First-principles data

CoCu3 (Pm-3m), spins tetrahedral by LDA -> magnetic moment per atom 0.00 μB/atom